Simulation summary

aqueous [TiF2(OH)(H2O)3], octahedral, doublet | ωB97M-V/SMD//B3LYP-D4 with no outer waters | Ti charge in Knizia's intrinsic atomic orbital scheme: 1.41 e | mean IAO charge of the coordinated fluorine atoms: -0.63 e | average IAO charge per water ligand: 0.14 e | IAO partial charge of the OH ligand: -0.58 e | maximum hydrogen IAO charge: 0.438 e | spin population on Ti: 0.97